formula & symmetry & system & theory & remark & result \\
\hline
BaIr8P4 & I4/m & (110) surface, 14.6 Å film & DFT-LDA & - & vacuum work function 5.32 eV \\
monoclinic PtSe₆SnV & No. 8 & 2D form, 2 layers & r²SCAN+D3(BJ) & doubtful & ionisation energy 5.79 eV \\
pyroxene CoGe₂O₆Sr (001) & - & 7.9 Å film & HSE12 & - & EA 2.45 eV \\
cubic InNb₆Ta & No. 200 & Ag_In center, 1 in 4 & r²SCAN & - & substitution energy E_sub 1.34 eV \\